When GdZr₇O₁₅F (P1, no. 1) (temperature: 1000) is calculated with PET-OMat corrected by r2SCAN, by classical dynamics at 300 K, the linear thermal expansion at 300 K in dynamics under a potential corrected by DFT is 9.8 10⁻⁶/K.